Simulation summary

According to r2SCAN, a Ga atom (bonded to 4 O; 2.96 Å from the defect) at interstitial H (charge +1; as a hydroxyl; nearest metals In at 2.3 Å, In at 2.6 Å, In at 2.7 Å, In at 2.7 Å and Ga at 3.0 Å) in amorphous phase of In-Ga-Zn-O with 2:2:1 cation stoichiometry (remark: such values missed their lab check; a learned potential made the glass; includes a lasting rearrangement of the glass) has a ⁷¹Ga quadrupole coupling constant (C_Q) of 19.5 MHz and an asymmetry η_Q of the quadrupole coupling tensor of 0.80. According to r2SCAN, a Ga atom (bonded to 5 O; 3.99 Å from the defect) at an O vacancy holding one H (charge -1; as H on metal; the missing O was bonded to 3 In and 1 Zn; nearest metals Zn at 1.7 Å, In at 2.0 Å, In at 2.3 Å, In at 2.3 Å and Zn at 3.0 Å) in amorphous-phase InGaZnO₄ (remark: such values missed their lab check; a learned potential made the glass; it may ionize in a larger cell; metals trap two of the electrons, and in HSE06 such forms are almost never as stable as charge +1) has a ⁷¹Ga quadrupole coupling constant (C_Q) of 11.3 MHz and an asymmetry η_Q of the quadrupole coupling tensor of 0.82. According to LAK on r2SCAN geometries, a Ga atom (bonded to 4 O; to 5 O without the defect; 2.34 Å from the defect) at an O vacancy holding two H (charge +2; as one H on metal and a hydroxyl; the missing O was bonded to 1 In and 2 Ga; nearest metals Ga at 1.6 Å, In at 2.1 Å, Ga at 2.7 Å, Ga at 3.0 Å and In at 3.2 Å) in amorphous indium gallium oxide with an atomic In:Ga ratio of 1:1 (remark: such values missed their lab check; a learned potential made the glass) has a ⁷¹Ga quadrupole coupling constant (C_Q) of 21.1 MHz. At the HSE06 on r2SCAN geometries level, a Ga atom (bonded to 4 O; 3.74 Å from the defect) (the lower in coupling of 2 such) at an O vacancy (charge 0; the missing O was bonded to 3 Ga; nearest metals Ga at 1.4 Å, Ga at 1.7 Å, Ga at 2.1 Å, Ga at 3.5 Å and Ga at 3.5 Å) in amorphous phase of In-Ga-Zn-O with 1:3:2 cation stoichiometry (remark: such values missed their lab check; a learned potential made the glass; the sign means little, as η is near 1) shows a ⁷¹Ga quadrupole coupling constant (C_Q) of -22.1 MHz. According to r2SCAN, a Ga atom (with a share of the trapped electrons; neighbours O at 1.89, 1.95, 2.00 and 2.02 Å; nearest metal Ga at 2.57 Å; 1.74 Å from the defect) at an O vacancy (charge 0; the missing O was bonded to 3 Ga; nearest metals Ga at 1.6 Å, Ga at 1.7 Å, Ga at 2.4 Å, Ga at 2.8 Å and Zn at 3.1 Å) in amorphous gallium zinc oxide with an atomic Ga:Zn ratio of 2:1 (remark: such values missed their lab check; a learned potential made the glass; includes a lasting rearrangement of the glass) has a ⁷¹Ga quadrupole coupling constant (C_Q) of 18.4 MHz and an asymmetry η_Q of the quadrupole coupling tensor of 0.20. At the LAK on r2SCAN geometries level, a Ga atom (bonded to 4 O; 3.39 Å from the defect) at an O vacancy (charge +2; the missing O was bonded to 2 In and 1 Ga; nearest metals In at 2.4 Å, In at 2.5 Å, Ga at 3.0 Å, In at 3.2 Å and Ga at 3.4 Å) in amorphous indium gallium oxide with an atomic In:Ga ratio of 3:1 (remark: such values missed their lab check; a learned potential made the glass) shows a ⁷¹Ga quadrupole coupling constant (C_Q) of -15.2 MHz. At the LAK on r2SCAN geometries level, a Ga atom (bonded to 5 O; 2.72 Å from the defect) at interstitial H (charge +1; as a hydroxyl; nearest metals In at 2.6 Å, Zn at 2.7 Å, In at 2.7 Å, Ga at 2.7 Å and In at 2.8 Å) in amorphous phase of In-Ga-Zn-O with 3:1:1 cation stoichiometry (remark: such values missed their lab check; a learned potential made the glass) shows a ⁷¹Ga quadrupole coupling constant (C_Q) of -16.2 MHz. At the LAK on r2SCAN geometries level, a Ga atom (bonded to 4 O; 3.65 Å from the defect) at an O vacancy (charge +2; the missing O was bonded to 3 Ga; nearest metals Ga at 2.1 Å, Ga at 2.6 Å, Ga at 2.7 Å, Ga at 3.1 Å and Ga at 3.4 Å) in amorphous In-Ga oxide (In:Ga = 1:5) (remark: such values missed their lab check; a learned potential made the glass; includes a lasting rearrangement of the glass) shows a ⁷¹Ga quadrupole coupling constant (C_Q) of -12.2 MHz. At the r2SCAN level, a Ga atom (bonded to 4 O; to 5 O without the defect; 3.34 Å from the defect) at an O vacancy (charge 0; the missing O was bonded to 3 Ga; nearest metals Ga at 1.3 Å, Ga at 1.7 Å, Ga at 3.0 Å, Ga at 3.2 Å and Ga at 3.3 Å) in amorphous-phase Ga₂O₃ (remark: such values missed their lab check; a learned potential made the glass; includes a lasting rearrangement of the glass) shows a ⁷¹Ga quadrupole coupling constant (C_Q) of -15.4 MHz and an asymmetry η_Q of the quadrupole coupling tensor of 0.06. At the r2SCAN level, a Ga atom (neighbours O at 1.80, 1.84 and 1.93 Å; H at 1.58 Å; nearest metal Zn at 2.95 Å; 1.58 Å from the defect) at an O vacancy holding one H (charge +1; as H on metal; the missing O was bonded to 1 In, 1 Ga and 2 Zn; nearest metals Ga at 1.7 Å, Zn at 2.1 Å, In at 2.5 Å, Zn at 2.8 Å and Zn at 3.5 Å) in amorphous phase of In-Ga-Zn-O with 4:2:3 cation stoichiometry (remark: such values missed their lab check; a learned potential made the glass) shows a ⁷¹Ga quadrupole coupling constant (C_Q) of 22.8 MHz and an asymmetry η_Q of the quadrupole coupling tensor of 0.39. According to LAK on r2SCAN geometries, a Ga atom (with a share of the trapped electrons; neighbours O at 1.82, 1.85 and 1.89 Å; nearest metal In at 2.89 Å; 1.63 Å from the defect) at an O vacancy (charge 0; the missing O was bonded to 2 In and 1 Ga; nearest metals Ga at 1.6 Å, In at 1.7 Å, In at 2.2 Å, Zn at 3.8 Å and In at 3.9 Å) in amorphous phase of In-Ga-Zn-O with 2:1:1 cation stoichiometry (remark: such values missed their lab check; a learned potential made the glass) has a ⁷¹Ga quadrupole coupling constant (C_Q) of 15.3 MHz and an asymmetry η_Q of the quadrupole coupling tensor of 0.72. According to HSE06 on r2SCAN geometries, a Ga atom (bonded to 5 O; 3.38 Å from the defect) at interstitial H (charge -1; as a hydroxyl; nearest metals Ga at 2.5 Å, Ga at 2.6 Å, Ga at 2.6 Å, In at 2.7 Å and Ga at 3.4 Å) in amorphous phase of In-Ga-Zn-O with 1:2:1 cation stoichiometry (remark: such values missed their lab check; a learned potential made the glass; metals trap two of the electrons, and in HSE06 such forms are almost never as stable as charge +1; includes a lasting rearrangement of the glass) has a ⁷¹Ga quadrupole coupling constant (C_Q) of 8.6 MHz. At the HSE06 on r2SCAN geometries level, a Ga atom (bonded to 4 O at 1.82 to 1.92 Å) in amorphous phase of In-Ga-Zn-O with 4:1:1 cation stoichiometry (quenched sample no. 3, free of defects) (remark: such values missed their lab check; a learned potential made the glass) shows a ⁷¹Ga quadrupole coupling constant (C_Q) of -14.1 MHz. At the LAK on r2SCAN geometries level, a Ga atom (bonded to 4 O; to 5 O without the defect; 3.69 Å from the defect) at an O vacancy holding one H (charge -1; as H on metal; the missing O was bonded to 2 Ga and 2 Zn; nearest metals Ga at 1.4 Å, Ga at 1.7 Å, Ga at 2.1 Å, Ga at 3.0 Å and Ga at 3.6 Å) in amorphous gallium zinc oxide with an atomic Ga:Zn ratio of 5:1 (remark: such values missed their lab check; a learned potential made the glass; metals trap two of the electrons, and in HSE06 such forms are almost never as stable as charge +1) shows a ⁷¹Ga quadrupole coupling constant (C_Q) of -18.5 MHz. According to HSE06 on r2SCAN geometries, a Ga atom (bonded to 4 O; 3.69 Å from the defect) at an O vacancy holding one H (charge +1; as H on metal; the missing O was bonded to 2 Ga and 2 Zn; nearest metals Ga at 1.7 Å, Zn at 2.5 Å, Zn at 2.7 Å, Zn at 3.4 Å and Ga at 3.6 Å) in amorphous gallium zinc oxide with an atomic Ga:Zn ratio of 1:2 (remark: such values missed their lab check; a learned potential made the glass; includes a lasting rearrangement of the glass) has a ⁷¹Ga quadrupole coupling constant (C_Q) of 29.8 MHz. According to HSE06 on r2SCAN geometries, a Ga atom (bonded to 4 O; 3.58 Å from the defect) at an O vacancy (charge 0; the missing O was bonded to 1 Ga and 2 Zn; nearest metals Ga at 1.6 Å, Zn at 1.7 Å, Zn at 1.8 Å, In at 3.0 Å and Ga at 3.4 Å) in amorphous phase of In-Ga-Zn-O with 5:1:3 cation stoichiometry (remark: such values missed their lab check; a learned potential made the glass) has a ⁷¹Ga quadrupole coupling constant (C_Q) of 17.1 MHz.